| formula | space group | theory | calculated bandgap energy [eV] |
|---|---|---|---|
| BaTiN2 | P21/c | hybrid DFT (HSE06) | 2.64 |
| Ca$_8$Al$_8$O$_{19}$ | Cm, No. 8 | hybrid DFT (HSE06) | 4.05 |